attack of the HO2⁻ anion on the Si-N bond of the silicon nitride model cluster Si(NH2)F2-N(SiH3)2 in aqueous solution, cleaving it with the O-O bond of the anion preserved, 3 further explicit waters, etchant at 1 mol/L, associative path
functional: r2SCAN-D4/SMD//B3LYP-D4
remark: this method missed its lab check
Gibbs energy change ΔG for forming the prereaction complex from the separated reactants at 25 °C: 20.5 kJ mol⁻¹
relative Gibbs energy of intermediate 1 (adduct, 25 °C, separated reactants = 0): -34.8 kJ mol⁻¹
relative Gibbs energy of TS2 (2 H transfers, 25 °C, separated reactants = 0): -15.4 kJ mol⁻¹
second-intermediate free energy referenced to the free reactants (adduct, 25 °C): -18.8 kJ mol⁻¹
Gibbs free energy of the third intermediate (adduct) relative to the separated reactants at 25 °C: -10.6 kJ mol⁻¹
free energy of the adduct INT4 relative to the isolated reactants at 25 °C: -63.4 kJ mol⁻¹

In-As bond breaking by acid hydrolysis (H3O⁺, aqueous) in the In(OH)2(H2O)-AsH2 cluster model of InAs, 2 further explicit waters, etchant at 1 mol/L, hydrolysis
functional: PBE0-D3(BJ)/SMD//B3LYP-D4
remark: this method missed its lab check; includes the metal's uptake of water; the metal may hold too few waters
Gibbs energy change ΔG for forming the prereaction complex from the separated reactants at 25 °C: -50.2 kJ mol⁻¹
Gibbs free energy of TS1 relative to the separated reactants (3 H transfers) at 25 °C: 36.3 kJ mol⁻¹
Gibbs free energy of the intermediate (bond intact, no new ligand other than water on the metal) relative to the separated reactants at 25 °C: 0.5 kJ mol⁻¹
Gibbs free energy of TS2 (In–As bond cleavage) relative to the separated reactants at 25 °C: 26.4 kJ mol⁻¹
Gibbs energy ΔG of the post-reactive complex relative to the reactants at infinite separation (25 °C): 14.7 kJ mol⁻¹

oxidation of the Ge–Si bond in GeH2(OH)-SiH3 (a cluster model of SiGe) by aqueous H2O2 in the presence of NH3, 3 further explicit waters, etchant at 1 mol/L, its parts already together, multistep oxidation
functional: ωB97M-V/C-PCM//B3LYP-D4
remark: this method missed its lab check
Gibbs energy change ΔG for forming the prereaction complex from the separated reactants at 25 °C: 22.2 kJ mol⁻¹
Gibbs free energy of the first transition state (Si-O bond formation) relative to the separated reactants at 25 °C: 57.6 kJ mol⁻¹
Gibbs free energy of the intermediate (bond intact) relative to the separated reactants at 25 °C: 40.1 kJ mol⁻¹
Gibbs energy of the second transition state relative to the separated reactants (Ge-O forms, Ge-Si breaks, O-O breaks and 2 H transfers, 25 °C): 64.5 kJ/mol
Gibbs energy ΔG of the post-reactive complex relative to the reactants at infinite separation (25 °C): -421.1 kJ mol⁻¹

cleavage of the Ge-H bond of Ge(SiH3)3-H (a cluster model of SiGe) by OH⁻ with N(CH3)4⁺ in aqueous solution, 3 further explicit waters, etchant at 1 mol/L, its parts already together, direct path with no adduct
functional: PBE0-D3(BJ)/SMD//B3LYP-D4
remark: this method missed its lab check
Gibbs energy change ΔG for forming the prereaction complex from the separated reactants at 25 °C: 29.0 kJ mol⁻¹
free energy at 25 °C of the bond-cleaved intermediate with a new group on the centre, relative to the isolated reactants: 112.1 kJ mol⁻¹
Gibbs energy ΔG of the post-reactive complex relative to the reactants at infinite separation (25 °C): 26.6 kJ mol⁻¹

the aqueous cleavage of the Sc-O bond of ScCl2(H2O)-OSc(OH)2(H2O) (a cluster model of Sc2O3) by HF2⁻, 3 further explicit waters, etchant at 1 mol/L, a path on which the metal first binds the new group
functional: LC-ωPBE-D3(BJ)/SMD//B3LYP-D4
remark: this method missed its lab check; includes the metal's uptake of water; the metal may hold too few waters; forms with a further bridge, which can be much lower, were left out
Gibbs energy change ΔG for forming the prereaction complex from the separated reactants at 25 °C: -98.9 kJ mol⁻¹
Gibbs free energy of the first transition state (Sc-F bond formation) relative to the separated reactants at 25 °C: -71.3 kJ mol⁻¹
relative Gibbs energy of intermediate 1 (bond intact, new group other than H2O on the metal center, 25 °C, separated reactants = 0): -133.8 kJ mol⁻¹
relative free energy of TS2 at 25 °C (Sc-F bond formation, separated reactants taken as zero): -103.9 kJ mol⁻¹
Gibbs energy of the 2nd intermediate with respect to the infinitely separated reactants at 25 °C (bond retained, new group other than water coordinated to the metal): -155.4 kJ mol⁻¹
free energy of the third transition state (2 hydrogen transfers) relative to the isolated reactants at 25 °C: -119.1 kJ mol⁻¹

Si–O bond cleavage in Si(OH)F2-OSiH3 (a cluster model of SiO2) by HF in aqueous solution, 6 further explicit waters, etchant at 1 mol/L, associative path
functional: r2SCAN-D4/SMD//B3LYP-D4
remark: this method missed its lab check
Gibbs energy change ΔG for forming the prereaction complex from the separated reactants at 25 °C: 11.4 kJ mol⁻¹
Gibbs free energy of the first transition state (Si-F bond formation) relative to the separated reactants at 25 °C: 25.4 kJ mol⁻¹
relative Gibbs energy of intermediate 1 (adduct, 25 °C, separated reactants = 0): -4.4 kJ mol⁻¹
second-intermediate free energy referenced to the free reactants (adduct, 25 °C): 24.6 kJ mol⁻¹
free energy of the third transition state (Si-O bond breaking) with respect to the isolated reactants at 25 °C: 34.3 kJ mol⁻¹
Gibbs energy ΔG of the post-reactive complex relative to the reactants at infinite separation (25 °C): 12.7 kJ mol⁻¹

Ge-Ge bond oxidation by HO2⁻ in water (Ge cluster model GeH2(GeH3)-GeH3), 4 further explicit waters, etchant at 1 mol/L, one-step oxidation
functional: LC-ωPBE-D3(BJ)/SMD//B3LYP-D4
remark: this method missed its lab check
Gibbs energy change ΔG for forming the prereaction complex from the separated reactants at 25 °C: 15.0 kJ mol⁻¹
Gibbs energy barrier ΔG‡ from separated reactants, Ge-Ge and O-O rupture with 2 Ge-O bonds formed and H transfer, 25 °C: 151.6 kJ mol⁻¹
Gibbs energy ΔG of the post-reactive complex relative to the reactants at infinite separation (25 °C): -323.0 kJ mol⁻¹

Al-N bond breaking by acid hydrolysis (H3O⁺, aqueous) in the AlF2(H2O)-NHAl(OH)2(H2O) cluster model of AlN, 3 further explicit waters, etchant at 1 mol/L, hydrolysis
functional: ωB97M-V/C-PCM//B3LYP-D4
remark: this method missed its lab check; includes the metal's uptake of water; the metal may hold too few waters; forms with a further bridge, which can be much lower, were left out
Gibbs energy change ΔG for forming the prereaction complex from the separated reactants at 25 °C: -41.4 kJ mol⁻¹
Gibbs energy of activation Δ‡G from separated reactants (aluminum–nitrogen bond cleavage, T = 25 °C): 11.3 kJ mol⁻¹
Gibbs energy ΔG of the post-reactive complex relative to the reactants at infinite separation (25 °C): -103.0 kJ mol⁻¹

aqueous-phase oxidation of the Si-Si bond of SiH3-SiH3 (Si cluster model) by Cl2, 3 further explicit waters, etchant at 1 mol/L, one-step oxidation
functional: ωB97M-V/SMD//B3LYP-D4
remark: this method missed its lab check
Gibbs energy change ΔG for forming the prereaction complex from the separated reactants at 25 °C: 28.4 kJ mol⁻¹
Gibbs energy of the transition state relative to the separated reactants (Si-O forms, Si-Cl forms, Si-Si breaks, Cl-Cl breaks and 2 H transfers, 25 °C): 98.9 kJ/mol
Gibbs energy ΔG of the post-reactive complex relative to the reactants at infinite separation (25 °C): -360.6 kJ mol⁻¹

edge-site SiHF-Si bond of a Si10 cluster model of H-terminated Si(100), oxidized in water by H2O2 + F⁻, 3 further explicit waters, etchant at 1 mol/L, its parts already together, multistep oxidation
functional: LC-ωPBE-D3(BJ)/SMD//B3LYP-D4
remark: this method missed its lab check
Gibbs energy change ΔG for forming the prereaction complex from the separated reactants at 25 °C: 17.7 kJ mol⁻¹
relative Gibbs energy of intermediate 1 (adduct, 25 °C, separated reactants = 0): 20.8 kJ mol⁻¹
relative Gibbs energy of TS2 (2 H transfers, 25 °C, separated reactants = 0): 27.6 kJ mol⁻¹
second-intermediate free energy referenced to the free reactants (adduct, 25 °C): 18.9 kJ mol⁻¹
Gibbs energy of the third transition state relative to the separated reactants (2 Si-O bonds form, Si-Si breaks and O-O breaks, 25 °C): 89.9 kJ/mol
Gibbs energy ΔG of the post-reactive complex relative to the reactants at infinite separation (25 °C): -491.1 kJ mol⁻¹

the aqueous cleavage of the In-O bond of In(OH)2(H2O)-OIn(OH)2(H2O) (a cluster model of In2O3) by NH2OH (by its O), 3 further explicit waters, etchant at 1 mol/L, a path on which the metal first binds the new group
functional: r2SCAN-D4/SMD//B3LYP-D4
remark: this method missed its lab check; includes the metal's uptake of water; the metal may hold too few waters; forms with a further bridge, which can be much lower, were left out
Gibbs energy change ΔG for forming the prereaction complex from the separated reactants at 25 °C: -57.5 kJ mol⁻¹
Gibbs free energy of the first transition state (In-N bond formation) relative to the separated reactants at 25 °C: -37.9 kJ mol⁻¹
relative Gibbs energy of intermediate 1 (bond intact, new group other than H2O on the metal center, 25 °C, separated reactants = 0): -80.3 kJ mol⁻¹
free-energy barrier height of TS2 vs. free reactants (In–O made, In–N broken), 25 °C: -33.0 kJ mol⁻¹
Gibbs energy of the 2nd intermediate with respect to the infinitely separated reactants at 25 °C (bond retained, new group other than water coordinated to the metal): -64.0 kJ mol⁻¹
Gibbs energy ΔG of the post-reactive complex relative to the reactants at infinite separation (25 °C): -40.9 kJ mol⁻¹

In–O bond cleavage by H3PO4 in the indium silicate cluster model In(OH)2(H2O)-OSi(OH)3 in aqueous solution, 3 further explicit waters, etchant at 1 mol/L, a path on which the metal first binds the new group
functional: r2SCAN-D4/SMD//B3LYP-D4
remark: this method missed its lab check; includes the metal's uptake of water; the metal may hold too few waters; forms with a further bridge, which can be much lower, were left out
Gibbs energy change ΔG for forming the prereaction complex from the separated reactants at 25 °C: -75.8 kJ mol⁻¹
Gibbs free energy of the first transition state (In-O bond formation) relative to the separated reactants at 25 °C: -57.2 kJ mol⁻¹
relative Gibbs energy of intermediate 1 (bond intact, new group other than H2O on the metal center, 25 °C, separated reactants = 0): -103.2 kJ mol⁻¹
relative Gibbs energy of TS2 (2 H transfers, 25 °C, separated reactants = 0): -84.9 kJ mol⁻¹
Gibbs energy of the 2nd intermediate with respect to the infinitely separated reactants at 25 °C (bond retained, new group other than water coordinated to the metal): -90.7 kJ mol⁻¹
free energy of the third transition state (In-O bond breaking) with respect to the isolated reactants at 25 °C: -55.6 kJ mol⁻¹

Si-N bond breaking in silicon nitride (modeled by the cluster Si(NH2)(OH)2-NHSiH3) by an aqueous F⁻/NH4⁺ etchant, 3 further explicit waters, etchant at 1 mol/L, its parts already together, associative path
functional: PBE0-D3(BJ)/SMD//B3LYP-D4
remark: this method missed its lab check
Gibbs energy change ΔG for forming the prereaction complex from the separated reactants at 25 °C: 13.9 kJ mol⁻¹
Gibbs free energy of the first transition state (Si-F bond formation) relative to the separated reactants at 25 °C: 43.4 kJ mol⁻¹
relative Gibbs energy of intermediate 1 (adduct, 25 °C, separated reactants = 0): 28.3 kJ mol⁻¹
ΔG of TS2 vs. separated reactants (H transfer, 25 °C): 38.9 kJ mol⁻¹
second-intermediate free energy referenced to the free reactants (adduct, 25 °C): 20.2 kJ mol⁻¹
ΔG‡ for Si-N cleavage with H transfer via TS3 measured from the separated reactants at 25 °C: 27.9 kJ mol⁻¹

aqueous oxidation of the Ge-Ge bond of Ge(OGeH3)3-GeH3 (a cluster model of germanium under its native oxide) by H2O2, 3 further explicit waters, etchant at 1 mol/L, multistep oxidation
functional: LC-ωPBE-D3(BJ)/SMD//B3LYP-D4
remark: this method missed its lab check
Gibbs energy change ΔG for forming the prereaction complex from the separated reactants at 25 °C: 16.7 kJ mol⁻¹
ΔG(separated reactants → intermediate adduct) at 25 °C: 88.8 kJ mol⁻¹
G(TS2) − G(separated reactants) for Ge–O bond making, Ge–Ge and O–O bond breaking and H transfer at 25 °C: 142.4 kJ mol⁻¹
Gibbs energy ΔG of the post-reactive complex relative to the reactants at infinite separation (25 °C): -353.2 kJ mol⁻¹

Ge-Ge bond cleavage by HF in the germanium cluster model GeH2(GeH3)-GeH3 in water, 4 further explicit waters, etchant at 1 mol/L, direct path with no adduct
functional: PBE0-D3(BJ)/SMD//B3LYP-D4
remark: this method missed its lab check
Gibbs energy change ΔG for forming the prereaction complex from the separated reactants at 25 °C: 26.2 kJ mol⁻¹
Gibbs energy ΔG of the post-reactive complex relative to the reactants at infinite separation (25 °C): 51.5 kJ mol⁻¹

Si-O bond cleavage of the Si(CH2CH2CF3)(CH3)2-OSiH3 cluster for a silylated oxide or low-k film, via acid hydrolysis by H3O⁺ in water, 3 further explicit waters, etchant at 1 mol/L, associative path
functional: r2SCAN-D4/SMD//B3LYP-D4
remark: this method missed its lab check; probably too high, as the hydronium must stay beside the bond
Gibbs energy change ΔG for forming the prereaction complex from the separated reactants at 25 °C: 36.5 kJ mol⁻¹
Gibbs free energy of the first transition state (Si-O bond formation and H transfer) relative to the separated reactants at 25 °C: 103.6 kJ mol⁻¹
ΔG(separated reactants → intermediate adduct) at 25 °C: 103.5 kJ mol⁻¹
Gibbs energy ΔG of the post-reactive complex relative to the reactants at infinite separation (25 °C): 46.5 kJ mol⁻¹

the aqueous cleavage of the Ti-N bond of TiF3-NHTi(OH)3 (a cluster model of the oxidised surface of a nitride of Ti) by HF, 3 further explicit waters, etchant at 1 mol/L, a path on which the metal first binds the new group
functional: PBE0-D3(BJ)/SMD//B3LYP-D4
remark: this method missed its lab check; includes the metal's uptake of water; the metal may hold too few waters; forms with a further bridge, which can be much lower, were left out
Gibbs energy change ΔG for forming the prereaction complex from the separated reactants at 25 °C: -57.2 kJ mol⁻¹
Gibbs free energy of the first transition state (Ti-F bond formation and H transfer) relative to the separated reactants at 25 °C: -34.5 kJ mol⁻¹
G_rel of the intermediate after coordination of a new non-water ligand to the metal and before bond cleavage (25 °C, reference: separated reactants): -93.5 kJ mol⁻¹
Gibbs free energy of TS2 (Ti–N bond cleavage) relative to the separated reactants at 25 °C: -55.2 kJ mol⁻¹
Gibbs energy ΔG of the post-reactive complex relative to the reactants at infinite separation (25 °C): -143.6 kJ mol⁻¹

aqueous TaO(OH)2-OTaO(OH)2 + F⁻ reaction (Ta–O cleavage, Ta2O5 cluster model), 4 further explicit waters, etchant at 1 mol/L, a path on which the metal first binds the new group
functional: ωB97M-V/C-PCM//B3LYP-D4
remark: this method missed its lab check; includes the metal's uptake of water; the metal may hold too few waters; forms with a further bridge, which can be much lower, were left out
Gibbs energy change ΔG for forming the prereaction complex from the separated reactants at 25 °C: -147.9 kJ mol⁻¹
Gibbs free energy of the first transition state (Ta-F bond formation) relative to the separated reactants at 25 °C: -114.4 kJ mol⁻¹
relative Gibbs energy of intermediate 1 (bond intact, new group other than H2O on the metal center, 25 °C, separated reactants = 0): -189.3 kJ mol⁻¹
relative Gibbs energy of TS2 (2 H transfers, 25 °C, separated reactants = 0): -133.2 kJ mol⁻¹
Gibbs energy of the 2nd intermediate with respect to the infinitely separated reactants at 25 °C (bond retained, new group other than water coordinated to the metal): -176.9 kJ mol⁻¹
free energy of the third transition state (Ta-O bond breaking) with respect to the isolated reactants at 25 °C: -117.9 kJ mol⁻¹

aqueous Ge–O bond hydrolysis in the SiGe oxide cluster model Ge(OH)F2-OSiH3, 3 further explicit waters, in pure water, associative path
functional: ωB97M-V/SMD//B3LYP-D4
remark: this method missed its lab check
Gibbs energy change ΔG for forming the prereaction complex from the separated reactants at 25 °C: 17.4 kJ mol⁻¹
relative Gibbs energy of intermediate 1 (adduct, 25 °C, separated reactants = 0): -12.8 kJ mol⁻¹
relative free energy of TS2 at 25 °C (Ge-O bond formation, separated reactants taken as zero): 2.4 kJ mol⁻¹
second-intermediate free energy referenced to the free reactants (adduct, 25 °C): -8.1 kJ mol⁻¹
Gibbs free energy of the third intermediate (adduct) relative to the separated reactants at 25 °C: 13.0 kJ mol⁻¹
free energy of the adduct INT4 relative to the isolated reactants at 25 °C: 6.0 kJ mol⁻¹

aqueous oxidation of the Si-Si bond of Si(NH2)3-SiH3 (a cluster model of silicon-rich nitride) by peracetic acid, 3 further explicit waters, etchant at 1 mol/L, multistep oxidation
functional: ωB97M-V/SMD//B3LYP-D4
remark: this method missed its lab check
Gibbs energy change ΔG for forming the prereaction complex from the separated reactants at 25 °C: 16.0 kJ mol⁻¹
Gibbs free energy of the first transition state (Si-O bond formation) relative to the separated reactants at 25 °C: 35.8 kJ mol⁻¹
ΔG(separated reactants → intermediate adduct) at 25 °C: -19.3 kJ mol⁻¹
ΔG of the second saddle point relative to separated reactants, 2 new Si-O bonds, Si-Si and O-O bond rupture, 25 °C: 4.0 kJ mol⁻¹
Gibbs energy ΔG of the post-reactive complex relative to the reactants at infinite separation (25 °C): -605.1 kJ mol⁻¹